[r2SCAN+rVV10] Si(100)-(2×1) slab fully F-capped at the dimers, one F per dimer atom, etch step (*Si)2(*SiF)Si• + Cl2(g) → (*Si)2(*SiF)SiCl + Cl(g) (the dangling bond taking Cl from Cl2), lateral cell area of 1.18 nm² (remark: without the halogen atom's spin-orbit coupling): zero-point energy correction to the pre-reaction adsorption energy = 0.02 eV